crystal & space group & system & method & nearest-neighbour Nb–P distance, charge state +2 [angstrom] & niobium displacement from the lattice site in the +2 charge state [angstrom] & nearest-neighbour Nb–P distance, charge state +1 [angstrom] & niobium displacement from the lattice site in the +1 charge state [angstrom] & nearest-neighbour Nb–P distance, charge state 0 [angstrom] & niobium displacement from the lattice site in the 0 charge state [angstrom] \\
\hline
zinc-blende InP & F-43m, no. 216 & Nb(In) center & r2SCAN+rVV10 & 2.41 & 0.06 & 2.45 & 0.06 & 2.47 & 0.05 \\